Simulation summary

Formula  Symmetry  lab value  Method  Result
Pt₃Li₅B  P6̄2m, hexagonal  -  r2SCAN  density ρ 9.29 g/cm3; decomposition energy (negative if stable) 25 meV/atom; E_coh 4.00 eV atom⁻¹; DOS at the Fermi level 0.20 per eV per atom
BeNi₂Si  Fm3̄m, cubic  -  r2SCAN  density ρ 6.55 g/cm3; decomposition energy (negative if stable) -26 meV/atom; E_coh 4.96 eV atom⁻¹; DOS at the Fermi level 0.39 per eV per atom
GaCuO₂  Pna2₁, orthorhombic  GaCuO2 (R-3m): density = 6.034 g/cm³ (X-ray)  r²SCAN+rVV10  density ρ 5.87 g/cm3; decomposition energy (negative if stable) 186 meV/atom; E_coh 4.58 eV atom⁻¹
PtMo₃Hf₄  Im3̄m, cubic  -  PBE  density ρ 13.64 g/cm3; decomposition energy (negative if stable) 75 meV/atom; E_coh 6.57 eV atom⁻¹; DOS at the Fermi level 1.01 per eV per atom
Cu₂CsI₃  Cmcm, orthorhombic  density = 5.01 g/cm³ (single crystal)  r2SCAN  density ρ 4.96 g/cm3; decomposition energy (negative if stable) 7 meV/atom; E_coh 2.78 eV atom⁻¹
Cd₂Hg  Cmmm, orthorhombic  -  r2SCAN  density ρ 10.25 g/cm3; decomposition energy (negative if stable) 14 meV/atom; E_coh 0.86 eV atom⁻¹; DOS at the Fermi level 0.28 per eV per atom
AuLi₂Ge  F4̄3m, cubic  -  PBEsol  density ρ 8.11 g/cm3; DOS at the Fermi level 0.25 per eV per atom
PdRb₃F₅  Pnma, orthorhombic  -  r²SCAN+rVV10  density ρ 4.13 g/cm3; decomposition energy (negative if stable) 11 meV/atom; E_coh 3.76 eV atom⁻¹
Au₂NaKH₆  I4̄m2, tetragonal  -  r2SCAN  density ρ 5.90 g/cm3; decomposition energy (negative if stable) 39 meV/atom; E_coh 2.45 eV atom⁻¹
Zr₂CI₂  P3̄m1, trigonal  -  r²SCAN+rVV10  density ρ 6.49 g/cm3; decomposition energy (negative if stable) -1 meV/atom; E_coh 5.59 eV atom⁻¹; DOS at the Fermi level 0.15 per eV per atom
V₃SbS₆  Cm, monoclinic  -  r2SCAN  density ρ 4.09 g/cm3; decomposition energy (negative if stable) 120 meV/atom; E_coh 4.32 eV atom⁻¹
VB₄  Immm, orthorhombic  -  r2SCAN  density ρ 4.00 g/cm3; decomposition energy (negative if stable) 144 meV/atom; E_coh 6.21 eV atom⁻¹; DOS at the Fermi level 0.31 per eV per atom